Simulation summary

Sr2CuAsP (space group No. 59) by r²SCAN+rVV10 -> CIE L* 60, CIELAB a* (+ red, − green) -3, b* (CIELAB color) -11, CIELAB chroma C* 12
Au3Zn4 (space group No. 166) by r²SCAN -> CIE L* 90, CIELAB a* (+ red, − green) -1, b* (CIELAB color) 17, CIELAB chroma C* 17